Simulation summary

[hybrid DFT (HSE06)] tetragonal Br2CuLi in P-4m2: computed lowest direct bandgap = 3.522 eV